Simulation summary

crystal	symmetry	observed	theory	result
YZrPt2	Amm2	-	r2SCAN	ρ_calc 11.58 g/cc; cohesive energy 6.52 eV/atom; DOS at the Fermi level 0.683 per eV per atom
LiNi3O4	Pm-3m	-	r2SCAN	ρ_calc 6.06 g/cc; decomposition energy ΔEd (compound minus competing phases) 75 meV atom⁻¹; cohesive energy 4.65 eV/atom; DOS at the Fermi level 0.28 per eV per atom
Sr16PdCr7W8O48	P-1	-	r2SCAN+U	ρ_calc 6.94 g/cc; decomposition energy ΔEd (compound minus competing phases) 51 meV atom⁻¹
Sr7Al4O12Te	P4/mmm	-	r2SCAN	ρ_calc 5.04 g/cc; decomposition energy ΔEd (compound minus competing phases) 49 meV atom⁻¹; cohesive energy 5.70 eV/atom
LaGaSe3	Pnma	-	r2SCAN	ρ_calc 6.30 g/cc; decomposition energy ΔEd (compound minus competing phases) 107 meV atom⁻¹; cohesive energy 4.30 eV/atom
Sr3Ir8PbGe6Si2	P4mm	-	r2SCAN	ρ_calc 11.14 g/cc; cohesive energy 5.52 eV/atom; DOS at the Fermi level 0.267 per eV per atom
LuCuSe2	C2/m	LuCuSe2 (trigonal, P-3): density = 7.35 g/cm³ (X-ray)	r2SCAN	ρ_calc 7.39 g/cc; decomposition energy ΔEd (compound minus competing phases) 10 meV atom⁻¹; cohesive energy 4.68 eV/atom
Nb5ZnGa3	P63/mcm	-	r2SCAN	ρ_calc 8.30 g/cc; decomposition energy ΔEd (compound minus competing phases) 54 meV atom⁻¹; cohesive energy 5.04 eV/atom; DOS at the Fermi level 0.49 per eV per atom
Na3Lu4YAg2O10	R-3m	-	r2SCAN	ρ_calc 7.18 g/cc; decomposition energy ΔEd (compound minus competing phases) 13 meV atom⁻¹; cohesive energy 5.73 eV/atom
Li14Zn12N13	R3	-	r2SCAN	ρ_calc 4.76 g/cc; decomposition energy ΔEd (compound minus competing phases) 10 meV atom⁻¹; cohesive energy 3.00 eV/atom; DOS at the Fermi level 0.16 per eV per atom
Ba15AgCu8W8O48	Pmm2	-	r2SCAN+U	ρ_calc 7.54 g/cc
ZnAl4P2Se4	C222	-	r2SCAN	ρ_calc 3.65 g/cc; decomposition energy ΔEd (compound minus competing phases) 5 meV atom⁻¹; cohesive energy 3.87 eV/atom
Ba7Hf4O13	I4/mmm	-	r2SCAN	ρ_calc 6.96 g/cc; decomposition energy ΔEd (compound minus competing phases) 29 meV atom⁻¹; cohesive energy 6.45 eV/atom; DOS at the Fermi level 0.06 per eV per atom
Al35VN36	P3m1	-	r2SCAN	ρ_calc 3.31 g/cc; decomposition energy ΔEd (compound minus competing phases) 22 meV atom⁻¹; cohesive energy 5.81 eV/atom
Ti16O31	C2/m	-	r2SCAN	ρ_calc 3.75 g/cc; decomposition energy ΔEd (compound minus competing phases) 30 meV atom⁻¹; cohesive energy 6.75 eV/atom; DOS at the Fermi level 0.12 per eV per atom
ZnIn2GeN4	P-42m	-	r2SCAN+rVV10	ρ_calc 6.64 g/cc; cohesive energy 3.98 eV/atom